First-principles data

When Ag2CaSrCl6 [R3] is calculated with revTPSS (remark: doubtful: it includes the strain energy of another functional's geometry), the heat of formation is -1.6 eV atom⁻¹.

When Ta4NiIr7 [C2/m] (+2% biaxial strain in the (001) plane) is calculated with r2SCAN meta-GGA, the maximum first-shell bond length around nickel is 2.792 Å and the lattice strain perpendicular to the (001) planes is -1.946 %.

When CaB2HfO6 [R-3c] (-3.6% biaxial strain in the (0001) plane) is calculated with r2SCAN meta-GGA (remark: without LO-TO splitting), the maximum zone-center phonon frequency (no LO-TO splitting) is 1295 cm-1.

When cobalt digermanide (CoGe2) [Cmce] (+1.5% biaxial strain in the (100) plane) is calculated with DFT (PBEsol) (remark: without LO-TO splitting), the maximum zone-center phonon frequency (no LO-TO splitting) is 291 cm-1.

When Zr4FeNi [I422] is calculated with r2SCAN meta-GGA, the DOS near EF (about ±0.4 eV) is 1.030 states/eV per atom, the ω_max(Γ) of the simulation cell is 214.3 cm-1 and the formation energy referenced to the I4/mcm phases of Zr2Ni and Zr2Fe is 12.35 meV/atom.

When AgCuIn2SeSTe2 [P1] is calculated with DFT (PBEsol), the isotropic aggregate VS is 1.742 km/s and the Debye temperature from elastic wave velocities is 193.5 K.

We ran DFT (PBEsol) on Sn4PbGeSi2 [Cm] (+1.5% biaxial strain in the (001) plane) and found that its volume per atom is 30 Å³ per atom.

When InAl4P3As2 [Imm2] (-1.2% biaxial strain in the (001) plane) is calculated with DFT (PBEsol) (remark: without LO-TO splitting), the maximum zone-center phonon frequency (no LO-TO splitting) is 446 cm-1.